Calculated properties

At the RPBE//r2SCAN+rVV10 level, the reaction O-H* + SiH3(NSi2H6) → O-SiH3* + disilazane (first ligand exchange) on amorphous SiO<sub>2</sub> with 4.1×10¹⁴ OH/cm² (1.45 nm² surface cell) (remark: r2SCAN+rVV10 missed its lab check on barriers; one patch of a glass that a learned potential made) shows a surface reaction barrier from the adsorbed reactant, E<sub>act</sub> of 0.52 eV, a transition-state energy relative to the separated reactants of 0.86 eV, a backward barrier from the adsorbed products of 1.03 eV and an energetic span of the reaction path, desorption included (largest rise from any state to a later one) of 0.86 eV. At the ωB97M-V//r2SCAN+rVV10 level, the reaction GeH4(g) + Cl* → H* + GeH3Cl(g) (exchange with a surface group; the two bonds swap partners) at a surface Si atom on biaxially strained Cl-covered Si(001)-(2×1), ε = +3.0% (2.51 nm² surface cell) (remark: not checked against measurements) shows a surface reaction barrier from the adsorbed reactant, E<sub>act</sub> of 1.51 eV, a transition-state energy relative to the separated reactants of 1.37 eV, a backward barrier from the adsorbed products of 1.44 eV and an energetic span of the reaction path, desorption included (largest rise from any state to a later one) of 1.51 eV.